First-principles data

When the (0001) surface of Co2GaGe2 (space group P-3m1) (ending in Ge over Co) is calculated with DFT-r2SCAN, the mean tensile surface stress (τ11 + τ22)/2 is 4.1 N/m.